When BaGa6 (space group P4/mmm) is calculated with r²SCAN, the net magnetic moment is 0.00 μB/atom.
When monoclinic SrHf3S6 (space group #12) is calculated with GGA-PBEsol, the net magnetic moment is 0.00 μB/atom.
We ran r2SCAN+rVV10 on trigonal Ge2BrF3 (space group #164) and found that its net magnetic moment is 0.00 μB/atom.
When filled skutterudite LaFe4P12 is calculated with r²SCAN, the net magnetic moment is 0.00 μB/atom.